Calculated properties

crystal; space group; case; method; remark; result; experimental value
β-silicon nitride; -; defect pair of carbon at the nitrogen position and a hydrogen interstitial defect, charge 0, Cs symmetry, local vibrational mode: the 2nd highest of 2, a bend or wag of H across its bond to C; HSE06 at r²SCAN's lattice; may lie within the host's longitudinal optical band; harmonic wavenumber 1170 cm-1; -
Cu₂O(100) with 5.6 bridging OH per 100 Å² (model for the native oxide on copper); -; reaction O-H* + RuCp2 → O-Ru(C5H5)* + CpH (RuCp2 = bis(cyclopentadienyl)ruthenium), surface cell area 1.43 nm²; r²SCAN+rVV10; this method missed its lab check on barriers; "activation barrier (from the adsorbed state) 2.15 eV; transition-state energy (relative to the separated reactants) 1.25 eV"; -
(101) tungsten disilicide surface; I4/mmm, no. 139; outer planes as cut: Si/W/Si/Si at depths of 0.0/1.0/2.0/3.0 Å, axes: 3.2 × 3.2 × 7.9 Å; r²SCAN+rVV10//rev-vdW-DF2; not checked against measurements; work function 5.17 eV; WSi2 (I4/mmm): work function = 4.7 eV (300 K)
p(2×1)-O/Mo(110) (0.5 ML, threefold hollow); -; "surface Mo atom (bonded to O and 10 Mo, and to O of the adsorbate; 1.1 Å below the adsorbate-free surface's top heavy atom) beside reacted AlMe2(OiPr) (split into C4H10AlO (on Mo and O) and CH3 (on Mo)), adsorption density 0.89 nm⁻²"; r²SCAN ΔSCF on r²SCAN+rVV10 geometries; "its lab check passed, but had no case like this; other products may be lower"; "core-level Mo 3d5/2 binding energy (from the Fermi level, calibrated to one measured line) 227.99 eV; core-level Mo 3d5/2 binding-energy shift (relative to the substrate's own line) 0.09 eV; initial-state part of the Mo 3d5/2 shift (relative to the substrate's own line) 0.26 eV; final-state (screening) part of the Mo 3d5/2 shift (relative to the substrate's own line) -0.17 eV"; -
uncovered (111) face of copper; -; "Cl atom (in Cl5Si2; bonded to Si, and to Cu of the surface) of reacted Si2Cl6 (split into Cl5Si2 (on Cu) and Cl (on Cu)), adsorption density 1.14 nm⁻²"; PBEsol ΔSCF on r²SCAN+rVV10 geometries; "its lab check passed, but had no case like this; other products may be lower"; core-level Cl 2p3/2 binding energy (from the Fermi level, calibrated to one measured line) 199.59 eV; -
the reaction CH2N* → CH2* + N* on Si-terminated C49-TiSi2(021) (axes a < c < b); -; -; harmonic transition-state theory on optB88-vdW//rev-vdW-DF2; the same calculation in rev-vdW-DF2 missed its lab check on barriers; "log10 of the forward rate constant in s⁻¹ (200 °C) 4.9; log10 of the forward rate constant in s⁻¹ (300 °C) 6.4; log10 of the forward rate constant in s⁻¹ (400 °C) 7.4; log10 of the backward rate constant in s⁻¹ (300 °C, per site at unit coverages) -0.2"; -
shorted PbTiO₃-based FeCAP (P4mm phase, (001) orientation) with Pt(001) electrodes; -; 17 cation planes thick, ending in TiO2, fcc Pt strained to fit the film, abrupt single-domain model, with Zr in place of all the outermost cations at its top interface, polarized away from the top interface; PBEsol on r²SCAN+rVV10 geometries; the same calculation in HSE06 missed its lab check; "electron barrier (interface that the polarization points away from) 0.39 eV; electron barrier (interface that the polarization points toward) 0.35 eV; hole barrier (interface that the polarization points away from) 1.31 eV; hole barrier (interface that the polarization points toward) 1.35 eV"; -
lone Zn atom on a free-standing graphene sheet with a 555777-type double vacancy; -; at the saddle point for penetration through the sheet; r²SCAN+rVV10; -; "distance from the sheet's mid-plane 0.25 Å; Bader charge of Zn 0.97 e; Hirshfeld moment of Zn 0.00 μB; net spin moment 0 μB; shortest Zn-C distance 1.88 Å; deformation energy of the sheet 8.13 eV"; -